Simulation summary

| formula | space group | theory | mean distance from the Ge site to its 4 nearest neighbours [Å] |
|---|---|---|---|
| CCl3F3Ge | C2/m | HSE06+D3 | 2.083 |